Zn at the Σ5 (210)[001] symmetric tilt grain boundary in bcc W, one solute atom per 0.90 nm² / DFT (r2SCAN) (remark: this method missed its lab check) / segregation energy at the most stable site, relative to a substitutional site in bulk W (negative = favorable segregation) -1.27 eV